First-principles data

amorphous form of InGaZnO4, Ga atom (with a share of the trapped electrons; neighbours O at 1.87, 1.93, 1.97 and 2.28 Å; nearest metal Ga at 2.51 Å; 1.59 Å from the defect) at an O vacancy (charge 0; the missing O was bonded to 1 In and 2 Ga; nearest metals Ga at 1.6 Å, Ga at 1.8 Å, In at 2.3 Å, Zn at 2.9 Å and Zn at 3.0 Å)
functional: r²SCAN
remark: not checked against measurements; a learned potential made the glass; with the core hole its sign may differ
initial-state ΔBE(Ga 1s) vs. the Ga mean in the defect-free film: 0.05 eV
initial-state chemical shift of the Ga 1s XPS binding energy from the same atom's defect-free value: 0.48 eV